First-principles data

* monoclinic Cd3SbBr3 (space group Pm, No. 6): r²SCAN length of lattice vector a 7.444 Å, b-axis length 4.735 Å, unit-cell parameter c 7.517 Å
* cubic ZrAg3NaSe4 (space group P-43m, No. 215): r²SCAN bulk modulus K 32 GPa